{"compound": "MnSe", "space_group": "P-6m2", "method": "PBE", "highest magnetic moment on any atom [μB]": 3.98, "magnetization [T]": 0.00, "Fermi-level spin polarization magnitude [%]": 0.0, "lowest energy among non-FM spin configurations, referenced to FM [meV per magnetic atom]": -232}